DFT results

Q: What does MACE-MPA-0 (machine-learned potential) give for epsilon-TaN (space group P-62m, no. 189)?
A: The total energy with respect to the WC structure type is 62.31 meV per atom.